tetragonal TiTaWRu [P4mm, no. 99]
functional: r2SCAN meta-GGA
a-axis length: 3.148 Å
c: 6.348 Å
density: 13.56 g/cm^3
average nearest-neighbor distance: 2.723 Å
minimum distance between any two atoms: 2.719 Å

orthorhombic Pb4Se3Te [Imm2, no. 44], In-for-Pb substitution (In_{Pb}) (site 2 of 3), 1 in 16
functional: DFT (PBEsol)
a-axis length: 6.162 Å
lattice parameter b: 12.36 Å
c: 6.195 Å
average nearest-neighbor distance at the 6-coordinate dopant site: 3.023 Å
atomic volume change ΔΩ/Ω0: -0.839 %